compound	symmetry	case	method	remark	result
antipolar orthorhombic Pbca ZrO₂ with a lead cation fraction of 6.25% and a compensating oxygen-vacancy concentration of 3.12% of O sites	-	relaxed lattice parameters and positions (zero stress), one Zr₃₀Pb₂O₆₂ SQS, no configurational averaging	r2SCAN+rVV10	-	mean Bader charge of Pb 1.37 e; mean Bader charge of Zr 2.68 e; mean Bader charge of O -1.34 e
first transition state in the aqueous cleavage of the Zr-O bond of Zr(OH)3-OSi(OH)3 (a cluster model of a silicate of Zr) by H2O2 (keeping its O-O bond)	-	3 further explicit waters, etchant at 1 mol/L, a path on which the metal first binds the new group; at this point: Zr-O forms	B3LYP-D4/C-PCM	-	Zr-O distance (bond to the leaving group) 2.005 Å; magnitude of the imaginary frequency 90 cm-1; Zr-O distance (forming bond) 3.045 Å; angle between the forming bond and the bond to the leaving group 83 degrees
amorphous InGaZnO_x (In/Ga/Zn molar ratio 5/1/6)	-	O atom (bonded to 1 In, 1 Ga and 2 Zn; 3.45 Å from the defect) at interstitial H (charge -1; as a hydroxyl; nearest metals Zn at 2.4 Å, Zn at 2.5 Å, In at 2.7 Å, Zn at 2.9 Å and Zn at 3.3 Å)	r2SCAN meta-GGA	not checked against measurements; a learned potential made the glass; it may ionize in a larger cell; metals trap two of the electrons, and in HSE06 such forms are almost never as stable as charge +1; without the cell's charged background, about 0.2 eV higher per unit of positive charge; with the core hole its sign may differ	initial-state O 1s binding-energy shift (relative to its element's mean in the defect-free film) 0.17 eV; initial-state O 1s binding-energy shift (relative to the same atom without the defect) 0.03 eV
monoclinic HfO2	P21/c	Sn on Hf's site next to interstitial H, charge +1, C1 symmetry, local vibrational mode: the highest of 2, mainly a stretch of O-H	HSE06 at r2SCAN's lattice	-	harmonic wavenumber 3588 cm-1
clean α-Al₂O₃(0001)	-	surface O atom (bonded to H and 3 Al; 0.1 Å below the adsorbate-free surface's top heavy atom) beside reacted HCl (split into Cl (on Al) and H (on O)), adsorbate coverage of 0.73 per nm²	HSE06 ΔSCF on r2SCAN+rVV10 geometries	its lab check passed, but had no case like this; other products may be lower	core-level O 1s binding energy (from the vacuum level of the adsorbate-free surface, calibrated to one measured line) 537.88 eV; core-level O 1s binding-energy shift (relative to the substrate's own line) 2.65 eV
polar o-phase (Pca21) ZrO₂ (010) film with 6 layers of metal ions and vacuum on both sides	-	polar axis along c, 1 O per surface replaced by 2 F each, per 27 Å² cell	LDA on r2SCAN+rVV10 geometries	not checked against measurements	surface energy (mean of both faces, relative to the crystal and free HF and H2O at 0 K) 0.40 J/m²; energy relative to the bulk monoclinic (P21/c) phase and free HF and H2O at 0 K 151.0 meV per cation; energy of the crystal that it was cut from relative to the bulk monoclinic (P21/c) phase 40.1 meV per cation; energy change from the bare film (per O replaced by 2 F, taking up HF and giving off H2O, negative if favorable) -2.563 eV; magnitude of the difference between its faces' vacuum levels 0.00 eV
gas-phase dissociative ionization e⁻ + VCl3(OEt) → VCl2(OEt) + Cl⁺ + 2 e⁻	-	-	ωB97M-V//ωB97X-D3(BJ)	not checked against measurements	thermochemical threshold energy at 0 K 15.96 eV
the gas-phase reaction SiMe2(OMe)2 + HF → SiMe2F(OMe) + MeOH	-	-	ωB97M-V//PBE0-D3(BJ)	not checked against measurements; the barrier from the reactants' complex may be much higher	activation enthalpy at 298 K (one step, from separated reactants) 50.5 kJ/mol; Gibbs energy of activation at 298 K and 1 bar (one step, from separated reactants) 97 kJ/mol; Gibbs energy of activation at 500 K and 1 bar (one step, from separated reactants) 128 kJ/mol; Gibbs energy of activation at 700 K and 1 bar (one step, from separated reactants) 159 kJ/mol